First-principles data

When NaC4N3 (space group P-1) is calculated with DFT (r2SCAN), the high-frequency dielectric constant ε_∞ is 2.40, the lowest optical phonon frequency ω_opt(Γ) is 50 cm-1 and the highest optical phonon frequency for q → 0 including the nonanalytic term is 2304 cm-1. When monoclinic Al₂Ga₄O₉ (space group C2/m) is calculated with an optimally tuned hybrid (PBE-based, with a spin-orbit correction), the calculated direct–fundamental bandgap difference (optimally tuned hybrid functional) is 0.02 eV. When orthorhombic AlNaK₂As₂ (space group Ibam) is calculated with r2SCAN+rVV10, the atomic volume is 26.6 A^3/atom. When Li10Sc3TeBr17 (space group P1) is calculated with DFT (r2SCAN), the ρ is 3.63 g/cm³, the decomposition energy ΔE_d (compound minus competing phases) is 25 meV atom⁻¹ and the energy of cohesion is 3.47 eV atom⁻¹. We ran r2SCAN+rVV10 on orthorhombic SiCH₂Br₂ (space group C222₁) and found that its formation energy is -0.54 eV atom⁻¹. We ran DFT (r2SCAN) on rhombohedral SnZrO₃ (space group R-3c) and found that its atomic volume is 13.9 A^3/atom. When Zn2SeS (space group P-4m2) is calculated with DFT (r2SCAN), the high-frequency dielectric constant ε_∞ is 5.90, the lowest optical phonon frequency ω_opt(Γ) is 82 cm-1, the highest optical phonon frequency for q → 0 including the nonanalytic term is 321 cm-1 and the inverse effective dielectric constant (1/ε_∞ − 1/ε_0) is 0.0586. When ScH3 (space group Pm-3n) is calculated with DFT (r2SCAN), the atomic volume is 6.9 A^3/atom. When BeSO4 (space group P-43n) is calculated with r2SCAN, of the electrons alone, at long wavelengths, the birefringence δ is 0.000 and the optical refractive index is 1.435. We ran DFT (r2SCAN) on tetragonal Mo₂TlN₄ (space group I-4) and found that its formation energy is -0.17 eV atom⁻¹. We ran DFT (r2SCAN) on SrRu2P2 (space group I4/mmm) and found that its magnetic moment is 0.00 μB per atom. We ran r2SCAN with spin-orbit coupling on hexagonal BiPb₂Cl (space group P6₃/mmc) and found that its E_inv (r2SCAN, negative for inverted bands) is -1.58 eV. We ran r2SCAN+U on trigonal CoLi₂O₂F (space group P-3m1) and found that its formation energy is -2.19 eV atom⁻¹. We ran PBEsol, from the optical spectrum on orthorhombic Hg₂Cs (space group Imma) (wavelength: 555, thickness: 10) and found that its intraband plasma frequency is 2.92 eV. We ran r2SCAN+rVV10 on trigonal Ti₂CBr₂ (space group P-3m1) and found that its minimum principal-axis plasma energy ħω_p,min is 0.25 eV, its flat-surface solar absorptance is 60 %, its −ε_1/ε_2 at 633 nm is 0.00, its reflectance R at λ = 633 nm is 30 % and its reflectance difference between polarizations at 633 nm is 20 points. We ran DFT (r2SCAN) on orthorhombic PbLi₂SiO₄ (space group Pmn2₁) and found that its static relative permittivity is 14.8.